Q: What does r2SCAN with HSE06 band edges give for F_i in monoclinic KLiYF5 (KLYF) (space group P2_1/c, no. 14)?
A: The unpaired electron count at charge +1 is 0.00, the unpaired electron count at charge 0 is 1 and the unpaired electron count at charge -1 is 0.00.

Task: estimate the r2SCAN+U result for the beta-chromium(III) phosphate (112) surface (top layer O, then O).
Answer: sphere-integrated magnetisation of the outermost chromium atoms 2.39 Bohr magnetons

Task: estimate the RPA+ on HSE06's orbitals result for interstitial fluorine (F_i) diffusion in ZnO (zinc(II) oxide) (q = -1) (remark: this method missed its lab check).
Answer: barrier height for (0 0 1) in-plane migration 0.85 eV

Task: estimate the r2SCAN+rVV10 result for a substitutionally disordered alloy of Bi2Ge0.75Mn0.25Te4 (space group R-3m, no. 166).
Answer: mean nearest-neighbor Ge–Te bond distance 2.99 Å and mean nearest-neighbor Mn–Te bond distance 2.93 Å

Task: estimate the r²SCAN result for the (V_Hf–Sn_Hf) defect complex in monoclinic hafnia (remark: the host may rearrange around Sn_Hf–v_Hf(-2); Sn_Hf–v_Hf(-4) may not be converged; Sn_Hf–v_Hf can rearrange into a lower defect).
Answer: ε(4-/2-) − Ev 1.31 eV

Task: estimate the HSE result for the (102) face of tetragonal barium strontium tin oxide (Ba4SrSn5O15) (space group P4/mmm, no. 123) (top layer SnO2, then BaO, SnO2, BaO, SnO2, BaO, SnO2 and BaO, from the bulk band edges).
Answer: electron affinity (EA) 3.5 eV

Task: estimate the r2SCAN on a learned potential's paths result for interstitial boron (B_i) diffusion in tetragonal neodymium cobalt boride (NdCo2B2) (space group I4/mmm, no. 139) (path: the easiest that leads in all three directions).
Answer: migration barrier Em for 3D percolation 2.02 eV

Task: estimate the r2SCAN+rVV10 result for H and I on each other's sites in BaHI (space group P4/nmm) (charge: 0) (remark: ends as another defect, in which an exchanged atom lies far from the site that it was given).
Answer: E_f (close antisite pair) 3.09 eV

Task: estimate the r2SCAN with HSE06 band edges result for Sn_As in rhombohedral titanium ruthenium arsenide (Ti2Ru3As2) (space group R3m, no. 160) (3a position with (x, y, z) = (0, 0, 0.25)).
Answer: ε(-/0) − Ev 0.00 eV and Ec − ε(-/0) 0.89 eV

Task: estimate the HSE result for interstitial fluorine (F_i) diffusion in wurtzite beryllia (q = +1) (remark: At the highest saddle the closed shell isn't the lowest electronic state; this method missed its lab check).
Answer: Em (3D) 2.88 eV

Q: What does r²SCAN give for the Heusler Rh2CuSn (111) surface (space group Fm-3m, no. 225) (top layer Rh, then Sn)?
A: The work function φ is 4.5 eV.

Q: What does r2SCAN with HSE06 band edges give for F_O in Ruddlesden-Popper strontium orthostannate (space group I4/mmm, no. 139) (site 4e, (x, y, z) = (0, 0, 0.16), μ limit with the lowest defect E_form)?
A: The energy of formation for net charge +1 with the electron chemical potential at the VBM is -2.28 eV and the energy of formation for net charge -1 with the electron chemical potential at the VBM is 5.48 eV.

Q: What does r²SCAN give for the post-perovskite calcium tin oxide (011) surface (top layer O, then O and O)?
A: The energy of filled surface states above the top of the valence band is 1.36 eV, the energy of the lowest unoccupied surface state below the CBM is 0.75 eV and the isotropic surface stress f (tensile positive) is 0.8 N/m.

Task: estimate the r2SCAN with HSE06 band edges result for V_Si in lonsdaleite silicon (remark: In silicon so small a cell misses the pairing of the vacancy's bonds, so +1 comes out stable, which it isn't, and in r2SCAN the levels were 0.4 eV off).
Answer: ε(-/0) − Ev 0.47 eV, Ec − ε(-/0) 0.50 eV, ε(2-/-) − Ev 0.78 eV and Ec − ε(2-/-) 0.20 eV

Task: estimate the r2SCAN+U result for the (11-20) face of rhombohedral cesium potassium vanadium fluoride (Cs2KVF6) (space group R-3m, no. 166) (top layer 2 F, then Cs2KVF2).
Answer: energy of filled surface states above the top of the valence band 0.54 eV and isotropic surface stress f (tensile positive) 0.1 N/m

Q: What does HSE give for trigonal Bi4As2Se3 (space group P-3m1, no. 164)?
A: The computed monolayer band gap is 0.82 eV.

Task: estimate the r²SCAN result for the (110) face of orthorhombic thallium iron sulfide (Tl2Fe3S4) (space group Ibam, no. 72) (top layer Fe, then 2 S, Tl and Fe, from the bulk band edges).
Answer: electron affinity (EA) 4.4 eV

Task: estimate the DD-RSH-CAM result for Br_Se in tetragonal PdSe (palladium(II) selenide) (space group P4_2/mbc, no. 135) (16i Wyckoff site with reduced coordinates (0.11, 0.82, 0.22)) (remark: further charges may be stable).
Answer: ε(0/+) − Ev 0.83 eV and Ec − ε(0/+) 0.01 eV

Task: estimate the r2SCAN+rVV10 result for monoclinic AlHBr4 (space group C2/c, no. 15).
Answer: exfoliation energy 5.7 meV Å⁻², layer exfoliation energy (ΔE_exf) 18 meV/atom, exfoliation energy E_exf referenced to a more stable stacking sequence 13.4 meV Å⁻², single-layer ionization energy (IE) 7.28 eV and χ (monolayer) 2.89 eV

Q: What does HSE give for the PbCl2-type barium bromochloride (001) surface (top layer Cl, then Ba, from the bulk band edges)?
A: The electron affinity (EA) is 1.0 eV.

Task: estimate the r²SCAN result for the Cu3Au-type Ni3Sn (110) surface (top layer NiSn, then 2 Ni and, on the other side, top layer 2 Ni, then NiSn).
Answer: average surface formation energy 1.96 J/m2 and tensile surface stress averaged over both faces and all in-plane directions 1.1 N/m

Task: estimate the r²SCAN result for Be on Al's site next to Ga on Al's site in wurtzite AlN (space group P63mc).
Answer: binding energy ((Be_Al–Ga_Al) (q = 0) from Be_Al (q = 0) + Ga_Al (q = 0), energy released on pairing) 0.02 eV and binding energy ((Be_Al–Ga_Al) (q = -1) from Be_Al (q = -1) + Ga_Al (q = 0), energy released on pairing) 0.04 eV

Q: What does r2SCAN with HSE06 band edges give for C_O in cubic Na3SbO3 (space group I-43m, no. 217)?
A: The unpaired electron count at charge +3 is 1, the unpaired electron count at charge +2 is 0.00, the unpaired electron count at charge +1 is 1, the unpaired electron count at charge 0 is 0.00, the unpaired electron count at charge -1 is 1 and the unpaired electron count at charge -2 is 0.00.

Task: estimate the r²SCAN result for a dilute Ca solute in Fe2Al3Si3 (space group P21/c) (remark: it replaces Al).
Answer: solution energy E_sol at solute saturation 2.63 eV and ΔV on adding the solute 10.2 Å³ per solute atom